First-principles data

## Al6PtBa in P4/mmm, V_{Pt}^{×}, 32-atom host supercell, chemical potentials taken from the elemental phases
mBEEF results
remark: doubtful: it includes the strain energy of another functional's geometry
defect formation energy: 4.50 eV

## Al2GaP3 in P3m1, V_{Ga}^{×} (site 2 of 2), 48-atom host supercell
DFT-r2SCAN results
mean outward shift of the defect site's first shell of neighbours: -0.003 Å
largest shift of a host atom: 0.043 Å

## WTa3S7Se in Cm, N_{i}^{×}, 36-atom host supercell, chemical potentials taken from the elemental phases
rVV10 results
defect formation energy: 1.34 eV

## Hg2CdSe2Te in Cm, Sb_{Te}, substitution level 1/6
DFT-r2SCAN results
lattice constant a: 7.694 Å
lattice constant b: 13.33 Å
lattice constant c: 7.302 Å
mean distance from the doped site to its 4 nearest neighbours: 2.740 Å
change in volume per atom: -0.333 %

## Ta2NbN3 in P-6, Hf substituting for Ta (3-fold site), 1 in 12
DFT-PBEsol results
density of states within about 0.4 eV of the Fermi level: 0.097 states/eV per atom

## CuCd2MgO4 in Cmmm
DFT-r2SCAN results
remark: doubtful: the cell and its end members may not have kept one structure
energy of mixing from MgCd3O4 and MgCu3O4 in the Cmmm structure: 51.89 meV/atom

## Hg4ZnS5 in I-4m2
DFT (LDA) results
remark: doubtful: it includes the strain energy of another functional's geometry
energy of formation: -0.38 eV/atom

## Ni3Fe in Fmmm
DFT-r2SCAN results
net moment: 1.29 μB/atom
lab value: Ni3Fe (Cu3Au type, Pm-3m): saturation moment per atom 1.2 μB (0 K, ordered state)

## Pt2RhMg3 in P-3m1, V_{Rh}^{×}, 48-atom host supercell, chemical potentials taken from the elemental phases
DFT-r2SCAN results
defect formation energy: 0.99 eV

## BiSnAuNi in P3m1
DFT-PBEsol results
lowest optical phonon at the zone centre (negative if imaginary): 76.95 cm⁻¹

## Ag2ClBr(010) surface in Fmm2, slab thickness = 11.8 Å
DFT-HSE06 results
computed smallest direct gap: 3.141 eV

## Sn8Si7C in P1, V_{Sn}^{×} (site 2 of 8), 32-atom host supercell
DFT-r2SCAN results
remark: doubtful: the result may have an error that comes from the set-up or the analysis
mean outward shift of the defect site's first shell of neighbours: 0.534 Å

## Pt3Nb2S8Se2 in P-3m1, V_{Pt}^{×} (next to 6 Se), 45-atom host supercell
HISS results
remark: doubtful: the cells may differ in a second way, such as a distortion that only some of them made, so their differences needn't come from the stated change
density of states within about 0.4 eV of the Fermi level: 0.139 states/eV per atom

## SnNbTi2 in P42/mmc, Ge_{Sn}, substitution level 1/8
DFT-PBEsol results
density of states within about 0.4 eV of the Fermi level: 1.355 states/eV per atom

## Rh2Pt9Au in P4/mmm
DFT-r2SCAN results
density of states within about 0.4 eV of the Fermi level: 1.460 states/eV per atom

## Ni4Cu3Al7 in Amm2, Ge substituting for Al (site 2 of 7), 7.14% Ge
GAM results
density of states within about 0.4 eV of the Fermi level: 0.282 states/eV per atom

## VTiO4(010) surface in P21/m, slab thickness = 11.0 Å
DFT-HSE06 results
largest spin moment on one atom: 1.490 μB

## Co in Fm-3m, (111) surface, 6.0 Å film
MVS results
net moment: 1.86 μB/atom

## BiK3As6Se12 in P-3, Se_{i}^{×}, 44-atom host supercell
DFT-HSE06 results
computed widest gap near the Fermi level: 2.136 eV
computed gap between filled and empty levels: 2.136 eV

## Y2GaAu in Amm2
DFT (LDA) results
computed band gap: 0.00 eV

## SnPt3Sr2 in R-3m, La_{Sr}, substitution level 1/8
DFT-r2SCAN results
lattice constant a: 5.793 Å
lattice constant c: 13.26 Å
mean distance from the doped site to its 16 nearest neighbours: 3.348 Å
change in volume per atom: -0.047 %

## Al4Ga4As7Sb in Cm
B3LYP results
computed widest gap near the Fermi level: 1.397 eV
computed gap between filled and empty levels: 1.397 eV

## Pt2CoAl3 in P4/mmm
AM05 results
density of states within about 0.4 eV of the Fermi level: 0.456 states/eV per atom

## CuNiCoTi(110) surface in P4mm, slab thickness = 4.2 Å
EAM (force field) results
surface energy: 1.66 J/m2

## Pt3VS4Se4, Fe_{Pt} (next to 3 S and 3 Se) in a sheet, substitution level 1/9
DFT-HSE06 results
computed widest gap near the Fermi level: 0.697 eV
computed gap between filled and empty levels: 0.697 eV
net spin moment of the cell: 3 μB
largest spin moment on one atom: 1.338 μB

## Pt9Y2Sb in P4/mmm, Sn_{Sb}, substitution level 1/4
DFT-PBEsol results
density of states within about 0.4 eV of the Fermi level: 0.502 states/eV per atom

## Sc4Ga3Ge in Pmm2
DFT-HSE06 results
density of states within about 0.4 eV of the Fermi level: 0.544 states/eV per atom

## CoIrGe2(110) surface in Fm-3m, slab thickness = 4.2 Å
DFT-PBEsol results
density of states within about 0.2 eV of the Fermi level: 0.717 states/eV per atom
largest spin moment on one atom: 0.000 μB

## Al3RuTi2(10-10) surface in P63/mmc, slab thickness = 4.4 Å
DFT-HSE06 results
work function: 3.78 eV

## calcium tin oxide (CaSnO3) in R-3, Mo_{Ca}, substitution level 1/8
MS-B86bl results
remark: doubtful: the moment doesn't fit the electron count, so bands are partly filled on this k-mesh
net spin moment of the cell: 2.966 μB
largest spin moment on one atom: 2.459 μB

## D019 Ir3W, Ru_{W}, substitution level 1/6
DFT-r2SCAN results
substitution energy: 1.67 eV

## Cr4AgZnS8 in I-4m2
DFT-PBEsol results
density of states within about 0.4 eV of the Fermi level: 0.356 states/eV per atom
spin polarisation near the Fermi level: 87.76 %
largest spin moment on one atom: 2.631 μB